{"compound": "InMgRbF4", "space_group": "I4mm", "method": "HSE12", "calculated band gap [eV]": 4.43}